Within DFT (LDA), palladium(II) bromide (PdBr<sub>2</sub>) [C2/c] ([001]–[010] shear strain: +3.6%) is found to have a calculated band gap of 0.40 eV. Within DFT-PBEsol, clausthalite (lead selenide) (under biaxial strain of +1.6% in the (110) plane) (remark: doubtful: the gap is so narrow that the bands may be crossed or inverted) is found to have a calculated band gap of 0.10 eV. In the lab, unstrained PbSe (cubic, Fm-3m) shows a band gap of 0.27 eV (300 K). thallium fluoride (TlF) [Fm-3m] was studied in DFT (r2SCAN), where its calculated band gap equals 2.58 eV. MoSiC<sub>2</sub> [Pm] (Pm configuration, 50% heteroatomic pairs) was studied in DFT-PBE, where its calculated band gap equals 0.00 eV. Within hybrid DFT (HSE06), indium antimonide (InSb) [P4/mmm] (Cmmm symmetry prior to relaxation) is found to have a calculated band gap of 0.00 eV. Experiment gives InSb (F-43m) a band gap of 0.17 eV (298 K, direct). Within DFT-PBEsol, InGa4As5 [I-4] is found to have a calculated band gap of 0.22 eV. In experiments on Ga0.8In0.2As (alloy, F-43m), the band gap is 1.13 eV (film, 300 K, direct, epitaxial single crystal on (100) GaAs, n = 1e17 to 1e18 cm-3, electroreflectance). CoAgCu<sub>2</sub> [P2] was studied in DFT-PBEsol, where its calculated band gap equals 0.00 eV. Al2LuYO6 [#164] (ε = +3.6% along [0001], all other strain components zero) was studied in HSE06@PBE, where its calculated band gap equals 5.20 eV. Within DFT-PBE, PbRuO2S [P4/mmm] is found to have a calculated band gap of 0.00 eV. Within revPBE, platinum hydride (PtH) [Fm-3m] is found to have a calculated band gap of 0.00 eV. Sc<sub>2</sub>InAlO<sub>6</sub> [R3] was studied in PBE0, where its calculated band gap equals 5.94 eV. Within DFT-PBEsol, a sheet of In4AlGaSe6 is found to have a calculated band gap of 1.75 eV. Within DFT (LDA), In<sub>2</sub>NP [P3m1] ((10-10) biaxial strain, ε<sub>∥</sub> = +1.6%, ε<sub>⊥</sub> = 0) is found to have a calculated band gap of 0.00 eV. Within hybrid DFT (HSE06), ordered InP<sub>0.5</sub>Sb<sub>0.5</sub> [P3m1] (constrained to the In<sub>2</sub>PAs lattice) is found to have a calculated band gap of 0.00 eV. 1T-HfSe2 [P-3m1] was studied in hybrid DFT (HSE06), where its calculated band gap equals 0.93 eV. Experiment gives it a band gap of 1.13 eV (CdI2 type, indirect, optical absorption). Within hybrid DFT (HSE06), BaAlSiH [P3m1] (under biaxial strain of -0.8% in the (0001) plane) is found to have a calculated band gap of 1.20 eV.